formula	case	method	remark	Si 2p3/2 CLS (ref.: Si bonded to 3 C and 1 Cl in gas-phase TMSCl) [eV]	ΔEIS(Si 2p3/2) relative to Si bonded to 3 C and Cl in gaseous SiMe3Cl [eV]	final-state component of the Si 2p3/2 XPS shift relative to Si with 3 C and Cl neighbors in gaseous chlorotrimethylsilane [eV]
clean (111)-oriented Cu₂O surface	Si atom (in C3H9Si; bonded to 3 C, and to O of the surface) of reacted SiMe3Cl (split into C3H9Si (on Cu and O) and Cl (on Cu)), coverage 0.81 × 10¹⁴ cm⁻²	r2SCAN ΔSCF on r2SCAN+rVV10 geometries	not checked against measurements; another termination may be more stable; the surface is metastable, as it has a lower form; includes a rearrangement of the slab; other products may be lower	-0.62	0.85	-1.47